Calculated properties

rev-vdW-DF2//r²SCAN+rVV10 gives the reaction O-H* + Sn(hmds)2 → O-Sn(hmds)* + SiMe3(NHSiMe3) (first ligand exchange; hmds = bis(trimethylsilyl)amido) on hydroxylated rutile SnO2(110) with 4.7 terminal and 4.7 bridging OH groups per nm² (1.29 nm² cell) (remark: not checked against measurements; other bonds change too; sensitive to the slab's thickness) a ΔE_rxn from the separated reactants to the separated products of -0.77 eV, a reaction energy to the adsorbed product state, referenced to the separated reactants, before desorption of -1.60 eV and a desorption energy of the gas-phase product of 0.83 eV.
r²SCAN+rVV10//rev-vdW-DF2 predicts that the reaction Ru(acac)(CO)2* → Ru(CO)2* + acac* on Al/Ru-terminated RuAl(110) (acac: acetylacetonate) (remark: this method puts whole depositions too far uphill; the slab's lower magnetic state isn't used) has a reaction energy E_rxn, non-interacting separate adsorbates of -0.55 eV.
rev-vdW-DF2 gives the reaction CpH* → (Cp)* + H* on Mo/Si-terminated tetragonal MoSi2(110) (remark: not checked against measurements) a reaction energy E_rxn, non-interacting separate adsorbates of 0.39 eV.
rev-vdW-DF2//r²SCAN+rVV10 gives the etch step *TiF + *O + HF(g) + H2O(g) → *TiF-F + *O-H + H2O(g) (HF splitting its H-F bond over TiF and O, with H2O as the proton's relay) on fluorine-covered rutile TiO2(110) slab with 5.2 atop and 5.2 bridge-site F atoms per nm² (1.15 nm² cell) (remark: not checked against measurements; an adsorbed atom ends beneath the surface; other bonds change too; sensitive to the slab's thickness; the surface is metastable, as it has a lower form) an overall reaction energy at the most favorable site found, separated reactants to separated products of 0.07 eV.
r²SCAN+rVV10 predicts that the reaction W(CO)6 → W(CO)5* + CO* (dissociative adsorption) on bare Ir(111) surface (1.02 nm² cell) (remark: not checked against measurements; other bonds change too) has a reaction energy from separated reactants to product of -3.38 eV.
r²SCAN+rVV10 gives the etch step (*Si)2(*SiF)SiF → the surface without it + SiF2(g) (SiF2 leaving, with its neighbour's F; doped with As; As in place of a subsurface Si, two bonds from the site) on Si(100)-(2×1):F with one F per dimer atom (1.18 nm² cell) (remark: not checked against measurements; a state is metallic, and so sensitive to the k-mesh; for the first to leave a perfect terrace; for very heavy doping, and the dopant's effect is uncertain by about 0.1 eV) an E(adsorbed products) − E(reactants), before desorption of 3.80 eV.
RPBE//rev-vdW-DF2 gives the elementary step CH3NH* + * → CH3* + NH* on Pt(111) (remark: not checked against measurements) a reaction energy E_rxn, non-interacting separate adsorbates of -0.16 eV.
rev-vdW-DF2 gives the decomposition of surface-bound N2H4 to surface-bound NH2NH and H on Mo(110) with 6.2 coadsorbed I atoms per nm² (1.12 nm² cell) (remark: not checked against measurements) a reaction energy E_rxn, non-interacting separate adsorbates of -0.99 eV.